Computed values

Within r2SCAN+rVV10, a surface N atom (bonded to 4 Si; 1.9 Å below the surface's top heavy atom; one of 3 alike) of clean β-Si₃N₄(101̄0) slab is found to have a shortest bond length N-Si of 1.84 Å and a longest bond length N-Si of 2.11 Å.